First-principles data

crystal	space group	case	theory	lattice constant a [Å]	lattice constant c [Å]	mean distance from the doped site to its 4 nearest neighbours [Å]	change in volume per atom [%]
Zn2SeTe	P-4m2	antimony atom occupying a tellurium lattice site, 1 in 8	DFT-PBEsol	4.138	5.859	2.553	-0.182